{"formula": "ordered Sn₀.₀₆₂₅Ge₀.₃₇₅Si₀.₅₆₂₅", "sg": "Pm", "case": "substitutional phosphorus impurity at the silicon site (site 1 of 9), 1 in 18", "xc": "WC", "remark": "doubtful: it includes the strain energy of another functional's geometry", "substitution energy [eV]": 0.2}